Simulation summary

formula; symmetry; theory; result
Y6Fe2Ge; Immm; r2SCAN; "yttrium 4d occupation number per atom 2.1; Y 4d-band center vs. EF (occupied states) -1.49 eV; iron 3d occupation number per atom 6.8; Fe 3d-band center vs. EF (occupied states) -2.23 eV; germanium 4s occupation number per atom 1.4; Ge 4s-band center vs. EF (occupied states) -8.45 eV"
ordered Cs0.5Rb0.5PbAs; P3m1; r2SCAN+rVV10; formation energy -0.47 eV per atom